transition-state theory on HSE06-D3(BJ)//r2SCAN+rVV10 with a CCSD(T) cluster correction gives the reaction SiCl3* + H* → SiCl2* + HCl(g) (elimination from an adsorbed fragment; the group's Cl leaves with the other site's H, and its Si atom bonds to that site) at two bonded surface atoms (Si-SiCl3 and Si-H) on silicon (110) passivated with hydrogen except at the sites involved (1.25 nm² cell) (remark: not checked against measurements) a log₁₀ k at 400 °C (barrier crossing, k in s⁻¹) of -11.1, a log₁₀ k at 600 °C (barrier crossing, k in s⁻¹) of -5.4, a log₁₀ k at 800 °C (barrier crossing, k in s⁻¹) of -1.9 and a log₁₀ k at 1000 °C (barrier crossing, k in s⁻¹) of 0.6.